Calculated properties

Within rVV10, rhombohedral TiPdPtTe3Se3 in No. 146 (remark: doubtful: the cell and its end members may not have kept one structure) is found to have a mixing energy relative to Ti2PdTe3Se3 and PdPt2Te3Se3 in the R3 structure of 46.96 meV per atom.